Calculations on Na1 O3 Pd2 (No. 166) with MACE-MPA-0 (machine-learned potential) yield a K_0 of 50 GPa.
With PBEsol, we obtain for Mg1 N1 Sb1 Si1 (No. 156) ([0001] axis strained uniaxially by +1%) an a of 3.748 Å, a c of 6.477 Å, a density of 3.966 g/cc, a mean distance to the closest neighbouring atom of 2.042 Å, a shortest N–X distance (X in the first shell) of 1.712 Å and a longest N bond length in the first coordination shell of 1.712 Å.
With PBE, we obtain for Ge4 Ni3 Pd1 (No. 6) (at a pressure of 4.5 GPa) a DOS within ~0.2 eV of E_F of 0.326 states/eV per atom.
With rev-vdW-DF2, we obtain for Si8C7Ge (P3m1) (at 2 GPa) a DOS within ~0.4 eV of E_F of 0.108 states/eV per atom.
Calculations on TiSi3C4 (P3m1) with LDA yield a lowest zone-center optical phonon frequency (negative if imaginary) of 122.1 cm-1.
Calculations on α-molybdenum diboride (No. 191) with PBE yield a DOS within ~0.2 eV of E_F of 0.486 states/eV per atom and a ⟨v_F⟩ of 6.559 10⁵ m/s.
Calculations on ordered Pt2Si0.5Ge0.5 (No. 187) with PBE (remark: doubtful: it includes the strain energy of another functional's geometry) yield a formation energy from the elements of -0.3 eV per atom.
With PBE, we obtain for C1 O8 Si3 (No. 5) an electron effective mass of 0.53 mₑ.
With PBEsol, we obtain for tantalum pentoxide (No. 55) a hole effective mass m_h* harmonically averaged over directions of 4.913 mₑ.
Calculations on Co1 Cu1 Ni1 (No. 156) with EAM (force field) (remark: without LO-TO splitting) yield a maximum zone-center phonon frequency (no LO-TO splitting) of 271 cm-1.
Calculations on Al2 N5 Sc2 Y1 (No. 160) with MACE-MPA-0 (machine-learned potential) yield a volume of 11 Å³ per atom.
With r2SCAN, we obtain for In2SbBi (P4mm) (+1.5% biaxial strain in the (001) plane) (remark: doubtful) a DOS within ~0.4 eV of E_F of 0.292 states/eV per atom.
With rSCAN, we obtain for Ba1 Ca1 Nb2 O6 (No. 123) a DOS within ~0.2 eV of E_F of 0.253 states/eV per atom.
With PBE+U, we obtain for Cd2 Fe1 Ge2 O7 (No. 113) a net spin moment of 0.3 μB per atom.
Calculations on Ca2 O6 Sc1 V1 (No. 87) with LDA (remark: doubtful) yield a hole effective mass m_h* harmonically averaged over directions of 0.691 mₑ.
Calculations on ordered In0.8Al0.2N (No. 12) (under biaxial strain of +2% in the (001) plane) with PBEsol yield a hole effective mass m_h* harmonically averaged over directions of 0.608 mₑ, an E(ε) − E(0) of 9.365 meV/atom and a mean in-plane stress σ_∥ (positive = tensile) of 6.299 GPa.